First-principles data

Calculations on the recoil ejection of H from the surface of H/Si(110) (initially one H atop each surface Si) with 3.2 × 10¹⁴ cm⁻² of added HF (outward normal impulse on the hydrogen atom, bound to 1 surface silicon atom and recessed 0.03 Å from the highest atom, 1.25 nm² simulation cell at 0 K) with r2SCAN yield a length of the H-Si bond anchoring it to the surface prior to recoil of 1.48 angstrom and an initial Bader charge of the H recoil atom of -0.62 e.